At the r²SCAN level, cubic PtBiBa<sub>2</sub>O<sub>6</sub> (Fm-3m) shows a least plasma energy over polarisations of 3.19 eV, a share of sunlight that a flat surface absorbs of 65 % and a transmittance of daylight through a film 200 nm thick of 3 %.
According to Boltzmann equation in PET-MAD, on a structure that the potential relaxed and DFT didn't, monoclinic BiLaS<sub>3</sub> (P2<sub>1</sub>/m) (temperature: 300) has a share of the lattice thermal conductivity that is tunnelling between modes at 300 K by the Boltzmann equation in a learned potential of 23 %, a share of the heat-carrying phonons' scattering that is by four-phonon collisions at 300 K by the Boltzmann equation in a learned potential of 8 % and a free path beyond which half of the heat is carried at 300 K by the Boltzmann equation in a learned potential of 12.0 nm.
According to GW (G₀W₀@r²SCAN), KSnCl3 (P212121) (start: r²SCAN) has a calculated band gap of 5.28 eV.
At the r²SCAN level, Ba2Pb (P63/mmc) shows a density of 6.20 g/cm³, an energy above competing phases of 46 meV/atom, a cohesive energy of 3.00 eV/atom and a states at Fermi level of 0.08 per eV per atom.
According to r²SCAN, orthorhombic Al<sub>4</sub>CO<sub>3</sub>S (Cmc2<sub>1</sub>) has a calculated least direct gap of 2.94 eV.
At the HSE level, trigonal In<sub>2</sub>PSBr (P3m1) shows a calculated band gap of 1.24 eV.
At the r²SCAN level, SrCaSi2N4 (I-4) shows a magnetic moment of 0.00 μB/atom.
At the DD-r²SCANH with spin-orbit coupling level, Li2CdTiO4 (I-42m) shows a calculated band gap of 5.83 eV.
At the r²SCAN level, hexagonal NbSbS<sub>2</sub> (P-6m2) (wavelength: 633, thickness: 10) shows a chroma C* of 6, a share of sunlight that a flat surface absorbs of 45 %, a transmittance of daylight through a film 10 nm thick of 31 %, a width of the hyperbolic range of photon energy of 0.87 eV and a contrast of the reflectance between polarisations at 633 nm of 5 points.
At the r²SCAN level, tetragonal RhLaSi<sub>3</sub> (I4mm) shows a resistivity at 300 K of a square wire 8 nm wide in r2SCAN of 47.9 μΩ cm.
According to r²SCAN+rVV10, rhombohedral Sr<sub>3</sub>BaN<sub>2</sub>Cl<sub>2</sub> (R3m) has a calculated band gap of 1.63 eV.
At the r²SCAN+D4 level, NbOCl3 (P-421m) shows a lowest optical vibration of 25 cm⁻¹, a highest vibration at Γ, with the longitudinal shift of 870 cm⁻¹, a total width of the hyperbolic ranges of 291 cm⁻¹ and a lowest polar vibration of 161 cm⁻¹.